Q: What does transition-state theory on HSE06-D3(BJ)//r2SCAN+rVV10 give for the reaction O-H* + B2H6 → O-B2H5* + H2 on amorphous HfO2 with 6.7 OH per nm² (1.19 nm² cell, gas at 10 Pa) (remark: r2SCAN+rVV10 missed its lab check on sticking probabilities; a lower path may exist; one patch of a glass that a learned potential made; other bonds change too)?
A: The log10 of the net rate per site in s⁻¹ at 150 °C, ignoring competing reactions is -2.2, the log10 of the net rate per site in s⁻¹ at 250 °C, ignoring competing reactions is -1.7, the log10 of the net rate per site in s⁻¹ at 350 °C, ignoring competing reactions is -1.4 and the log10 of the net rate per site in s⁻¹ at 450 °C, ignoring competing reactions is -1.2.

Task: estimate the transition-state theory on optB88-vdW//r2SCAN+rVV10 result for the reaction O-[C3H9Si]* + Si(OH)(OtBu)3 → O-Si(OtBu)3* + [C3H9Si]OH (Si(OH)(OtBu)3 = tris(tert-butoxy)(hydroxy)silane) at a full inhibitor layer of (dimethylamino)trimethylsilane (bound by SiMe3(NMe2) + H* → SiC3H9* + C2H7N; 2.8 per nm²), less one molecule per cell, on a-SiO2 slab with 4.1 surface OH per nm² (in-plane cell area 1.45 nm², pressure of the gas 10 Pa) (remark: not checked against measurements; a higher saddle may lie on the way; one patch of a glass that a learned potential made; the slab has a lower form; with estimated vibrations).
Answer: log10 of the net rate per site in s⁻¹ at 150 °C, ignoring competing reactions -29.5, log10 of the net rate per site in s⁻¹ at 250 °C, ignoring competing reactions -24.6 and log10 of the net rate per site in s⁻¹ at 350 °C, ignoring competing reactions -21.2

Task: estimate the HSE06-D3(BJ)//r2SCAN+rVV10 result for the reaction O-H* + Mo(NMe2)4 → O-Mo(NMe2)3* + HNMe2 (Mo(NMe2)4 = tetrakis(dimethylamido)molybdenum) on OH-terminated a-WO3 (4.1 OH/nm²) as a model for tungsten native oxide (supercell area of 1.46 nm²) (remark: not checked against measurements; its electronic state is in doubt; one patch of a glass that a learned potential made).
Answer: reaction energy with the products still adsorbed, referenced to the separated reactants -2.34 eV, reaction energy including product desorption, relative to the separated reactants -1.49 eV, energy of the separated products relative to the separated reactants, with surface annealing -1.56 eV and byproduct desorption energy, E_des 0.85 eV

Task: estimate the transition-state theory on optB88-vdW//r2SCAN+rVV10 result for the reaction Hf(NMe2)4 → C8H23HfN4* + H* (by C-H scission; Hf(NMe2)4 = tetrakis(dimethylamido)hafnium) at a full inhibitor layer of aniline (bound by aniline → C6H6N* + H*; 2.7 per nm²) on bare Pnma-NiSi(010) (b < a, c) (in-plane cell area 1.13 nm², pressure of the gas 10 Pa) (remark: not checked against measurements; the slab has a lower form; with estimated vibrations).
Answer: log10 of the surface reaction rate constant relative to the adsorbed state, k in s⁻¹, T = 250 °C -7.2

Q: What does optB88-vdW//r2SCAN+rVV10 give for the reaction [C6H6N]* + ZnEt2 → Et* + [C6H6N]ZnEt (ZnEt2 = diethylzinc) at a full inhibitor layer of aniline (bound by aniline + OH* → C6H6N* + H2O; 4.5 per nm²) on a-Al2O3 slab with 7.2 surface OH per nm² (supercell area of 1.11 nm²) (remark: not checked against measurements; one patch of a glass that a learned potential made; the slab has a lower form)?
A: The reaction energy with the products still adsorbed, referenced to the separated reactants is 1.88 eV and the reaction energy including product desorption, relative to the separated reactants is 0.67 eV.

Task: estimate the transition-state theory on optB88-vdW//r2SCAN+rVV10 result for the reaction [C2H5O]* + MoCl5 → Cl* + [C2H5O]MoCl4 at a full inhibitor layer of ethanol (bound by EtOH → C2H5O* + H*; 5.1 per nm²) on bare C54 TiSi2(001) surface (in-plane cell area 1.57 nm², pressure of the gas 10 Pa) (remark: not checked against measurements; an unconfirmed saddle; the slab has a lower form; with estimated vibrations).
Answer: log10 of the back-reaction rate constant in s⁻¹ at 400 °C 5.7 and lg of the reactive collision probability at the surface at 400 °C -2.6

Task: estimate the r2SCAN+rVV10 result for an inhibitor layer of benzaldehyde (bound by benzaldehyde → benzaldehyde*) on TiN(100) (clean surface) (supercell area of 1.78 nm²) (remark: this method missed its lab check on layers' densities and losses).
Answer: reaction energy per additional molecule on increasing the coverage from 0 to 0.6 nm⁻² -2.06 eV

Task: estimate the transition-state theory on r2SCAN+rVV10 result for the reaction Ru(acac)3 → C15H20O6Ru* + H* (by C-H scission; Ru(acac)3 = tris(acetylacetonato)ruthenium) at a full inhibitor layer of butanethiol (bound by BuSH → C4H9S* + ½ H2; 5.7 per nm²), less one molecule per cell, on Ru (0001), bare (in-plane cell area 1.57 nm², pressure of the gas 10 Pa) (remark: not checked against measurements; a product has no bond to the surface, and might desorb; assumes that the H is carried off; with estimated vibrations).
Answer: log10 of the net rate per site in s⁻¹ at 150 °C, ignoring competing reactions -14.3, log10 of the net rate per site in s⁻¹ at 250 °C, ignoring competing reactions -12.9 and log10 of the net rate per site in s⁻¹ at 350 °C, ignoring competing reactions -11.9

Task: estimate the ωB97M-V//r2SCAN+rVV10 result for an inhibitor layer of butanethiol (bound by BuSH → C4H9S* + H*, opening a bond of the surface) on Si0.5Ge0.5(100) surface in which each Si–Ge dimer has OH on Si and H on Ge, with the OH alternating between the two sides of the row (supercell area of 1.22 nm²) (remark: r2SCAN+rVV10 missed its lab check on layers' densities and losses; this layer may not form).
Answer: reaction energy per additional molecule on increasing the coverage from 0 to 0.8 nm⁻² -1.07 eV

Task: estimate the ωB97M-V//r2SCAN+rVV10 result for the reaction Ru(cymene)(chd·H)* + H2 → Ru(chd·H)(H2)* + cymene (with the co-reactant's H-H bond parted) on hydroxylated monoclinic ZrO2(-111), with 4.5 bridging OH per nm², carrying the product of O-H* + Ru(cymene)(chd) → O-Ru(cymene)(chd·H)* (supercell area of 1.33 nm²) (remark: not checked against measurements).
Answer: reaction energy including product desorption, relative to the separated reactants 2.00 eV

Task: estimate the r2SCAN+rVV10 result for the reaction Ru(acac)2(CO)2 → C12H13O6Ru* + H* (by C-H scission; Ru(acac)2(CO)2 = bis(acetylacetonato)dicarbonylruthenium) on Mo (110), bare (supercell area of 1.54 nm²).
Answer: C–H separation at the saddle point for the bond that breaks 1.52 angstrom and lower bound on the saddle-point imaginary frequency 1095 cm^-1

Q: What does transition-state theory on rev-vdW-DF2//r2SCAN+rVV10 give for the reaction TaCl5 → TaCl4* + Cl* at a full inhibitor layer of aniline (bound by aniline → C6H6N* + ½ H2; 2.7 per nm²) on bare W(110) (1.48 nm² cell, gas at 10 Pa) (remark: not checked against measurements; an unconfirmed saddle; the product can fall back, so it assumes a further step that takes 1 s; with estimated vibrations)?
A: The log10 of the net rate per site in s⁻¹ at 250 °C, ignoring competing reactions is -4.4, the log10 of the net rate per site in s⁻¹ at 400 °C, ignoring competing reactions is -6.6 and the log10 of the net rate per site in s⁻¹ at 550 °C, ignoring competing reactions is -7.9.

Q: What does optB88-vdW//r2SCAN+rVV10 give for the reaction HfCpCl3 → Hf(C5H5)Cl2* + Cl* (HfCpCl3 = trichloro(cyclopentadienyl)hafnium) on bare Co(0001) (0.84 nm² cell) (remark: not checked against measurements)?
A: The reaction energy with the products still adsorbed, referenced to the separated reactants is -1.96 eV.

Q: What does transition-state theory on r2SCAN+rVV10 give for the reaction [C8H17O3P]H* + Ru(EtCp)2 → [C8H17O3P]Ru(EtCp)* + EtCpH (Ru(EtCp)2 = bis(ethylcyclopentadienyl)ruthenium) at a full inhibitor layer of octylphosphonic acid (bound by OctPO3H2 → PC8H18O3* + ½ H2; 5.4 per nm²), less one molecule per cell, on bare Cu(111) (1.48 nm² cell, gas at 10 Pa) (remark: not checked against measurements; from a constrained structure, not a true saddle; the final products' energy is unknown; the reference layer relaxed to a lower form; with estimated vibrations)?
A: The log10 of the net rate per site in s⁻¹ at 150 °C, ignoring competing reactions is -81.9, the log10 of the net rate per site in s⁻¹ at 250 °C, ignoring competing reactions is -66.3 and the log10 of the net rate per site in s⁻¹ at 350 °C, ignoring competing reactions is -55.7.

Q: What does transition-state theory on r2SCAN+rVV10 give for the reaction Mo(PhEt)2 → Mo(PhEt)* + PhEt (Mo(PhEt)2 = bis(ethylbenzene)molybdenum) on a-InGaZnO4 slab with 6.9 surface OH per nm² (in-plane cell area 1.16 nm², pressure of the gas 10 Pa) (remark: this method missed its lab check on sticking probabilities; a lower path may exist; crowded by its periodic images; one patch of a glass that a learned potential made; the slab has a lower form)?
A: The log10 of the back-reaction rate constant in s⁻¹ at 250 °C is 3.5 and the lg of the reactive collision probability at the surface at 250 °C is -7.5.

Task: estimate the transition-state theory on ωB97M-V//r2SCAN+rVV10 result for the reaction Ru(acac)(CO)2* + H2 → RuH(CO)2* + Hacac on β-Si3N4(0001) with 6.0 OH and 6.0 NH per nm², carrying the product of O-H* + Ru(acac)2(CO)2 → O-Ru(acac)(CO)2* + Hacac (in-plane cell area 1.50 nm², pressure of the gas 10 Pa) (remark: not checked against measurements; the precursor's own reaction is doubtful; the slab has a lower form).
Answer: log10 of the net rate per site in s⁻¹ at 150 °C, ignoring competing reactions -4.4, log10 of the net rate per site in s⁻¹ at 250 °C, ignoring competing reactions -3.1, log10 of the net rate per site in s⁻¹ at 350 °C, ignoring competing reactions -2.3 and log10 of the net rate per site in s⁻¹ at 450 °C, ignoring competing reactions -1.6